First-principles data

* InAl3N2As2 [P3m1], -0.5% biaxial strain parallel to (11-20): DFT (PBEsol) calculated VBM–CBM gap 0.00 eV
* GaAlPBi [P-4m2]: DFT (PBEsol) C44 35.80 GPa, νH 0.283, longitudinal sound velocity vl (polycrystalline) 4.210 km/s, polycrystalline transverse sound velocity 2.317 km/s, Debye temperature derived from elastic moduli 261.4 K
* CsCdCl3 [P63/mmc], on the lattice of FrCdCl3: DFT (r2SCAN) (remark: without LO-TO splitting) maximum zone-center phonon frequency (no LO-TO splitting) 247 cm⁻¹
* barium lead tin oxide (BaPbSnO4) [Cmcm]: DFT (r2SCAN) V/N 15.8 Å3/atom
* intermetallic TiWIr6 [P4/mmm]: PET-OMat-S (machine-learned potential) V/N 14.6 Å3/atom
* Ta3In [P4/mmm], +2.4% uniaxial strain along [001]: DFT (PBEsol) DOS near EF (about ±0.2 eV) 0.537 states/eV per atom, average Fermi velocity 3.819 10⁵ m/s, unscreened plasma energy averaged over polarisation directions 3.862 eV, Drude ħω_p (ab-plane component) 4.371 eV, ħω_p,c 2.555 eV, product of resistivity and electron mean free path, averaged over directions 16.73 10⁻¹⁶ Ω m²
* intermetallic YTi3 [Cmcm], with the lattice vectors of ScTi3: DFT (r2SCAN) electron-phonon resistivity at 300 K 70.6 micro-ohm cm
* HgZnSSe [R3m]: optPBE-vdW lowest zone-center optical phonon frequency (negative if imaginary) 18.04 cm⁻¹
* MgGa2GeN4 [I-42m], -0.5% uniaxial strain along [001]: DFT (PBEsol) lowest zone-center optical phonon frequency (negative if imaginary) 201.9 cm⁻¹
* FrCs2I3Br6 [C2/m]: r2SCAN+D4 average high-frequency dielectric constant 3.544, directionally averaged long-wavelength refractive index 1.883
* B1 strontium monosulfide, under uniaxial strain of +0.8% in the [111] direction: mBEEF strain-induced change in total energy 0.299 meV atom⁻¹, applied uniaxial stress (σ > 0 for tension) 0.583 GPa
* Ga3AlSb3As [Pm]: DFT (PBEsol) V/N 27.2 Å3/atom
* Sc4GeO8 [C2/m]: rigid-ion Morse (force field) Debye temperature derived from elastic moduli 556.3 K
* scandium indium yttrium nitride (Sc2InY2N5) [I4mm]: PET-OMAD-S (machine-learned potential) bulk elastic modulus 170 GPa
* orthorhombic lanthanum yttriate [Pnma], -1.2% biaxial strain parallel to (001): DD-r2SCANH calculated Eg^dir 7.300 eV
* BaSr3S4 [P4/mmm]: DFT (r2SCAN) a 4.353 Å, unit-cell edge length c 12.28 Å, density ρ 3.770 g/cm^3, ⟨dNN⟩ 3.019 Å